At the DFT (LDA) level, Pb₃Bi₂Te₆ (R-3m, rhombohedral) shows an electron effective mass of 0.12 m_0.

At the WC level, Na₃H₂At (I4/mmm, tetragonal) shows an electron effective mass of 0.45 m_0.

According to hybrid DFT (HSE06), Au2CdSnS4 (I-42m) has an electron effective mass of 0.06 m_0.

At the DFT (r2SCAN) level, LiLa₂CuO₂S₂ (P-4m2, tetragonal) (remark: doubtful) shows an electron effective mass of 0.65 m_0.

At the DFT-PBEsol level, Rb₂Pt₃Te₄ (Fmmm, orthorhombic) shows an electron effective mass of 0.45 m_0.

At the DFT-PBEsol level, ordered ZnSe₀.₅Te₀.₅ (Pmc2₁, orthorhombic) shows an electron effective mass of 0.09 m_0.

According to DFT (r2SCAN), YCuSSe (Cmm2) has an electron effective mass of 0.36 m_0.

According to TASK, MgCdSi₂P₄ (I-4, tetragonal) has an electron effective mass of 0.38 m_0.

At the DFT-PBEsol level, AgGaSe₂O₈ (C2/m, monoclinic) shows an electron effective mass of 0.41 m_0.

At the AM05 level, KLuTe2 (R-3m) shows an electron effective mass of 0.43 m_0.

At the DFT (r2SCAN) level, LiMgBO3 (P-1) shows an electron effective mass of 0.52 m_0.

According to DFT (LDA), RbCdAlBr₆ (P312, trigonal) has an electron effective mass of 0.36 m_0.

According to WC, NaTlS (P3m1, trigonal) has an electron effective mass of 0.22 m_0.

At the DFT-PBEsol level, Y₂Se₃ (R-3c, rhombohedral) shows an electron effective mass of 0.82 m_0.

At the vdW-DF2 level, MgSb₂F₈ (C2/m, monoclinic) shows an electron effective mass of 1.21 m_0.

At the DFT (r2SCAN) level, CsNO₂ (C2, monoclinic) (remark: doubtful) shows an electron effective mass of 4.05 m_0.

According to DFT (r2SCAN), CsMg₄As₃ (P4/mmm, tetragonal) has an electron effective mass of 0.35 m_0.

At the DFT-PBEsol level, HgZn₅S₅Se (P3m1, trigonal) shows an electron effective mass of 0.13 m_0.

At the HLE17 level, ordered AlP₀.₆Sb₀.₄ (R3m, rhombohedral) shows an electron effective mass of 0.25 m_0.

According to DFT (r2SCAN), FrCsBaSrF₆ (F-43m, cubic) has an electron effective mass of 0.45 m_0.

According to r²SCAN+D3(BJ), C2ZnN2S2 (P21/c) has an electron effective mass of 0.95 m_0.

At the vdW-DF-cx level, BaAlSiN₃ (P2₁, monoclinic) shows an electron effective mass of 0.55 m_0.

At the DFT (r2SCAN) level, MnRe₃Ga₄Si₄ (I4mm, tetragonal) (remark: doubtful: the gap is so narrow that the bands may be inverted) shows an electron effective mass of 0.66 m_0.

According to EV93, Cs4LiI5 (R-3m) has an electron effective mass of 0.41 m_0.

According to hybrid DFT (HSE06), In3Ga2P3As2 (R3m) has an electron effective mass of 0.07 m_0.

At the DFT-PBEsol level, In3P2As (C222) (remark: doubtful: the gap is so narrow that the bands may be inverted) shows an electron effective mass of 0.02 m_0.

According to r²SCAN+D3(BJ), W3MoS7O (Pm) has an electron effective mass of 0.63 m_0.

At the BEEF-vdW level, ZnIn₃PTeSe₃ (P1, triclinic) shows an electron effective mass of 0.10 m_0.

At the SG4 level, AuAlS₂ (R-3m, rhombohedral) shows an electron effective mass of 0.29 m_0.

According to DFT-PBEsol, ordered AgBr₀.₂₅Cl₀.₇₅ (Amm2, orthorhombic) has an electron effective mass of 0.25 m_0.

According to r²SCAN+SOC, CsRbPdCl₄ (Pmmm, orthorhombic) (remark: doubtful) has an electron effective mass of 1.47 m_0.

According to MS-B86bl, K2SrMgBi2 (P-4m2) has an electron effective mass of 0.10 m_0.